ωB97M-V/C-PCM//B3LYP-D4 with no outer waters and a literature proton hydration energy gives the dissociation step [Zn(C6H5O2)(H2O)4]⁺ = [Zn(C6H4O2)(H2O)4] + H⁺ (aqueous) (ligand, in any protonation state: catecholate) (remark: the same calculation in ωB97M-V/SMD missed its lab check) an acid dissociation exponent at 25 °C of 6.6.

ωB97M-V/C-PCM//B3LYP-D4 with no outer waters and a literature proton hydration energy gives the deprotonation of [SnCl(OH)3(H2O)2] to [SnCl(OH)4(H2O)]⁻ and H⁺ in aqueous solution (remark: the same calculation in ωB97M-V/SMD missed its lab check) an acid dissociation exponent at 25 °C of 3.4.

LC-ωPBE-D3(BJ)/SMD//B3LYP-D4 with no outer waters and a literature proton hydration energy predicts that the reaction [Cu(C6H5N3)(H2O)5]²⁺ ⇌ [Cu(C6H4N3)(H2O)4]⁺ + H2O + H⁺ in aqueous solution (ligand, in any protonation state: benzotriazole) (remark: the same calculation in ωB97M-V/SMD missed its lab check; the method's mean absolute error on like measurements is 4.1 log units; a structure keeps a stray imaginary mode) has an acid dissociation exponent at 25 °C of 4.5.

ωB97M-V/C-PCM//B3LYP-D4 with no outer waters and a literature proton hydration energy predicts that the deprotonation of [Ge(C6H4O2)(OH)2(H2O)] to [Ge(C6H4O2)(OH)3]⁻ and H⁺ in aqueous solution (ligand, in any protonation state: catecholate) (remark: the same calculation in ωB97M-V/SMD missed its lab check) has an acid dissociation exponent at 25 °C of -0.5.

PBE0-D3(BJ)/SMD//B3LYP-D4 with no outer waters and a literature proton hydration energy gives the aqueous equilibrium [Fe(C3H4N2)(H2O)5]²⁺ ⇌ [Fe(C3H4N2)(OH)(H2O)4]⁺ + H⁺ (ligand, in any protonation state: imidazole) (remark: the same calculation in ωB97M-V/SMD missed its lab check; the method's mean absolute error on like measurements is 4.1 log units) an acid dissociation exponent at 25 °C of 11.1.

ωB97M-V/SMD//B3LYP-D4 with 12 explicit outer waters predicts that the reaction [MoO2(C6H6O7)(OH)]⁻(aq) ⇌ [MoO2(C6H5O7)(OH)]²⁻(aq) + H⁺(aq) (ligand, in any protonation state: citrate) (remark: this method missed its lab check; the method's mean absolute error on like measurements is 1.6 log units) has an acid dissociation exponent at 25 °C of 4.4 and a standard Gibbs free energy of reaction at 25 °C of 24.8 kJ/mol.

ωB97M-V/C-PCM//B3LYP-D4 with no outer waters and a literature proton hydration energy gives the aqueous equilibrium [Zn(C4H5O6)(H2O)4]⁺ + H2O ⇌ [Zn(C4H4O6)(H2O)5] + H⁺ (ligand, in any protonation state: L-tartrate) (remark: the same calculation in ωB97M-V/SMD missed its lab check) an acid dissociation exponent at 25 °C of -1.3.

DLPNO-CCSD(T)/CBS//B3LYP-D4 plus ωB97M-V/SMD solvation with no outer waters and a literature proton hydration energy gives the dissociation step [In(C3H2O4)(H2O)4]⁺ = [In(C3H2O4)(OH)(H2O)3] + H⁺ (aqueous) (ligand, in any protonation state: malonate) (remark: the same calculation in ωB97M-V/SMD missed its lab check; the method's mean absolute error on like measurements is 4.4 log units) an acid dissociation exponent at 25 °C of 1.8.

r²SCAN-D4/SMD//B3LYP-D4 with 12 explicit outer waters gives the aqueous equilibrium [Fe(C2H9N2)(OH)(H2O)4]³⁺ ⇌ [Fe(C2H8N2)(OH)(H2O)3]²⁺ + H2O + H⁺ (ligand, in any protonation state: ethylenediamine) (remark: the same calculation in ωB97M-V/SMD missed its lab check; the method's mean absolute error on like measurements is 2.6 log units) an acid dissociation exponent at 25 °C of 0.5.

DLPNO-CCSD(T)/CBS//B3LYP-D4 plus ωB97M-V/SMD solvation with no outer waters and a literature proton hydration energy predicts that the aqueous equilibrium [In(C2HO4)(H2O)6]²⁺ ⇌ [In(C2O4)(H2O)4]⁺ + 2 H2O + H⁺ (ligand, in any protonation state: oxalate) (remark: the same calculation in ωB97M-V/SMD missed its lab check; the method's mean absolute error on like measurements is 4.4 log units) has an acid dissociation exponent at 25 °C of -10.4.

ωB97M-V/SMD//B3LYP-D4 with 12 explicit outer waters plus a DLPNO-CCSD(T) correction found without them predicts that the deprotonation of [TaO(OH)3(H2O)2] to [TaO(OH)4(H2O)]⁻ and H⁺ in aqueous solution (remark: the same calculation in ωB97M-V/SMD missed its lab check; the method's mean absolute error on like measurements is 1.9 log units) has an acid dissociation exponent at 25 °C of 8.7.

DLPNO-CCSD(T)/CBS//B3LYP-D4 plus ωB97M-V/SMD solvation with no outer waters and a literature proton hydration energy gives the loss of one H⁺ and 2 H2O from [Hg(NH3)(H2O)5]²⁺ to give [Hg(NH3)(OH)(H2O)2]⁺ in aqueous solution (remark: the same calculation in ωB97M-V/SMD missed its lab check; the method's mean absolute error on like measurements is 4.4 log units) an acid dissociation exponent at 25 °C of -7.0.

LC-ωPBE-D3(BJ)/SMD//B3LYP-D4 with no outer waters and a literature proton hydration energy predicts that the acid dissociation C2H8NO⁺ ⇌ C2H7NO + H⁺ in water (ligand, in any protonation state: ethanolamine) (remark: the same calculation in ωB97M-V/SMD missed its lab check; the method's mean absolute error on like measurements is 3.8 log units) has an acid dissociation exponent at 25 °C of 10.5.

r²SCAN-D4/SMD//B3LYP-D4 with 12 explicit outer waters gives the reaction [Sn(OH)(H2O)3]⁺ ⇌ [Sn(OH)2(H2O)] + H2O + H⁺ in aqueous solution (remark: the same calculation in ωB97M-V/SMD missed its lab check; the method's mean absolute error on like measurements is 2.6 log units) an acid dissociation exponent at 25 °C of 4.2.

ωB97M-V/SMD//B3LYP-D4 with 12 explicit outer waters predicts that the aqueous equilibrium [Si(C6H5O2)2(OH)2] ⇌ [Si(C6H4O2)2(OH)]⁻ + H2O + H⁺ (ligand, in any protonation state: catecholate) (remark: this method missed its lab check; the method's mean absolute error on like measurements is 1.6 log units) has an acid dissociation exponent at 25 °C of -1.4 and a standard Gibbs free energy of reaction at 25 °C of -7.8 kJ/mol.

r²SCAN-D4/SMD//B3LYP-D4 with 12 explicit outer waters gives the deprotonation of [CrO2(O2)(H2O)] to [CrO2(O2)(OH)]⁻ and H⁺ in aqueous solution (ligand, in any protonation state: peroxide) (remark: the same calculation in ωB97M-V/SMD missed its lab check; the method's mean absolute error on like measurements is 2.6 log units) an acid dissociation exponent at 25 °C of 0.7.

ωB97M-V/SMD//B3LYP-D4 with no outer waters and a literature proton hydration energy gives the loss of one H⁺ and 2 H2O from [Ca(H2O)9]²⁺ to give [Ca(OH)(H2O)6]⁺ in aqueous solution (remark: this method missed its lab check; the method's mean absolute error on like measurements is 4.1 log units) an acid dissociation exponent at 25 °C of 9.9 and a standard Gibbs free energy of reaction at 25 °C of 56.8 kJ/mol.

r²SCAN-D4/SMD//B3LYP-D4 with no outer waters and a literature proton hydration energy predicts that the dissociation of [Fe(NH3)3(H2O)3]³⁺ into [Fe(NH3)3(OH)(H2O)2]²⁺ and H⁺ in water (remark: the same calculation in ωB97M-V/SMD missed its lab check; the method's mean absolute error on like measurements is 4.0 log units) has an acid dissociation exponent at 25 °C of -5.4.

r²SCAN-D4/SMD//B3LYP-D4 with no outer waters and a literature proton hydration energy gives the deprotonation of [Fe(C2H6O7P2)(OH)(H2O)3] to [Fe(C2H5O7P2)(OH)(H2O)3]⁻ and H⁺ in aqueous solution (ligand, in any protonation state: 1-hydroxyethane-1,1-diphosphonate) (remark: the same calculation in ωB97M-V/SMD missed its lab check; the method's mean absolute error on like measurements is 4.0 log units) an acid dissociation exponent at 25 °C of 2.0.

ωB97M-V/SMD//B3LYP-D4 with 12 explicit outer waters plus a DLPNO-CCSD(T) correction found without them predicts that the reaction [Zn(C2H3O2)(H2O)5]⁺ ⇌ [Zn(C2H3O2)(OH)(H2O)3] + H2O + H⁺ in aqueous solution (ligand, in any protonation state: acetate) (remark: the same calculation in ωB97M-V/SMD missed its lab check; the method's mean absolute error on like measurements is 1.9 log units) has an acid dissociation exponent at 25 °C of 7.6.

PBE0-D3(BJ)/SMD//B3LYP-D4 with no outer waters and a literature proton hydration energy gives the proton dissociation step [Sn(OH)2(H2O)4]^2+ <=> [Sn(OH)3(H2O)3]^+ + H^+ in water (remark: the same calculation in ωB97M-V/SMD missed its lab check; the method's mean absolute error on like measurements is 4.1 log units) an acid dissociation exponent at 25 °C of -4.6.

ωB97M-V/SMD//B3LYP-D4 with 12 explicit outer waters predicts that the aqueous-phase reaction NH2OH = NH2O⁻ + H⁺ (ligand, in any protonation state: hydroxylamine) (remark: the method's mean absolute error on like measurements is 1.1 log units) has an acid dissociation exponent at 25 °C of 11.8 and a standard Gibbs free energy of reaction at 25 °C of 67.4 kJ/mol.

ωB97M-V/C-PCM//B3LYP-D4 with no outer waters and a literature proton hydration energy predicts that the dissociation step [Co(C2H3O2)(H2O)5]⁺ = [Co(C2H3O2)(OH)(H2O)4] + H⁺ (aqueous) (ligand, in any protonation state: acetate) (remark: the same calculation in ωB97M-V/SMD missed its lab check) has an acid dissociation exponent at 25 °C of 10.4.

ωB97M-V/SMD//B3LYP-D4 with 12 explicit outer waters predicts that the aqueous equilibrium [Sn(H2PO4)(H2O)4]⁺ ⇌ [Sn(HPO4)(H2O)3] + H2O + H⁺ (ligand, in any protonation state: phosphate) (remark: this method missed its lab check; the method's mean absolute error on like measurements is 1.6 log units) has an acid dissociation exponent at 25 °C of 1.6 and a standard Gibbs free energy of reaction at 25 °C of 9.0 kJ/mol.

r²SCAN-D4/SMD//B3LYP-D4 with 12 explicit outer waters predicts that the reaction [VOCl(H2O)4]⁺ ⇌ [VOCl(OH)(H2O)2] + H2O + H⁺ in aqueous solution (remark: the same calculation in ωB97M-V/SMD missed its lab check; the method's mean absolute error on like measurements is 2.6 log units) has an acid dissociation exponent at 25 °C of 0.1.

ωB97M-V/SMD//B3LYP-D4 with 12 explicit outer waters gives the ionization of neutral Hf(C4H3O6)(OH)(H2O)4 in water yielding the Hf(C4H3O6)(OH)2(H2O)⁻ anion, H⁺ and 2 H2O (ligand, in any protonation state: L-tartrate) (remark: this method missed its lab check; the method's mean absolute error on like measurements is 1.6 log units) an acid dissociation exponent at 25 °C of 4.5 and a standard Gibbs free energy of reaction at 25 °C of 25.7 kJ/mol.

PBE0-D3(BJ)/SMD//B3LYP-D4 with 12 explicit outer waters predicts that the dissociation step [Sc(OH)2(H2O)4]⁺ = [Sc(OH)3(H2O)3] + H⁺ (aqueous) (remark: the same calculation in ωB97M-V/SMD missed its lab check; the method's mean absolute error on like measurements is 2.2 log units) has an acid dissociation exponent at 25 °C of 6.9.

ωB97M-V/SMD//B3LYP-D4 with no outer waters and a literature proton hydration energy gives the reaction [MoO2Cl2(OH)(H2O)]⁻(aq) ⇌ [MoO3Cl2(H2O)]²⁻(aq) + H⁺(aq) (remark: this method missed its lab check; the method's mean absolute error on like measurements is 4.1 log units) an acid dissociation exponent at 25 °C of 5.9 and a standard Gibbs free energy of reaction at 25 °C of 33.5 kJ/mol.

PBE0-D3(BJ)/SMD//B3LYP-D4 with 12 explicit outer waters gives the ionization of neutral FeCl2(H2O)4 in water yielding the FeCl2(OH)(H2O)⁻ anion, H⁺ and 2 H2O (remark: the same calculation in ωB97M-V/SMD missed its lab check; the method's mean absolute error on like measurements is 2.2 log units) an acid dissociation exponent at 25 °C of 7.7.